Simulation summary

Task: estimate the DFT (PBE) result for CsGeIO6 (P312, No. 149).
Answer: calculated band-gap energy 2.46 eV

Task: estimate the HSE06 hybrid DFT result for CaPoF6 (Pmn21).
Answer: calculated band-gap energy 6.31 eV

Q: What does DD-r²SCANH give for LiPO2F2 (lithium phosphorodifluoridate) (P42mc, No. 105)?
A: The calculated band-gap energy is 12.00 eV.

Q: What does PBE0 give for elpasolite cesium sodium yttrium fluoride (Fm-3m, No. 225)?
A: The calculated band-gap energy is 9.89 eV.

Task: estimate the G0W0 with spin-orbit coupling result for BiAu3I6 (R3, No. 146).
Answer: calculated band-gap energy 2.18 eV

Q: What does HSE06 hybrid DFT give for K2BeSnTe4 (I-42m, No. 121)?
A: The calculated band-gap energy is 1.40 eV.

Task: estimate the HSE06 hybrid DFT result for HgSiF6 (mercuric silicofluoride) (R-3, No. 148).
Answer: calculated band-gap energy 5.25 eV

Q: What does HSE06 hybrid DFT give for Cr2SbAsO6 (R3, No. 146)?
A: The calculated band-gap energy is 4.03 eV.

Task: estimate the r²SCAN+D4 result for HIO (Pnma).
Answer: calculated band-gap energy 1.09 eV

Task: estimate the HSE06 hybrid DFT result for RbCuO (Cmcm, No. 63).
Answer: calculated band-gap energy 2.42 eV

Q: What does r²SCAN0 give for BOF (I41)?
A: The calculated band-gap energy is 9.33 eV.

Q: What does HSE06 hybrid DFT give for VN3S2Cl2 (P-1, No. 2)?
A: The calculated band-gap energy is 1.73 eV.

Q: What does HSE06 hybrid DFT give for W2MoS (P4/nmm, No. 129)?
A: The calculated band-gap energy is 0.00 eV.

Task: estimate the DD-r²SCANH with spin-orbit coupling result for Li5CuN2 (Pmmm, No. 47).
Answer: calculated band-gap energy 1.14 eV

Task: estimate the HSE06 hybrid DFT result for ScTaO4 (scandium orthotantalate) (I-4m2, No. 119).
Answer: calculated band-gap energy 4.31 eV

Task: estimate the GW (G0W0@HSE06) result for Rb2OsO2Br4 (I4/mmm, No. 139).
Answer: calculated band-gap energy 4.27 eV